Computed values

NaTaVCo₂Sb₃ (P3m1) by DFT-r2SCAN → calculated direct gap Eg^dir 0.69 eV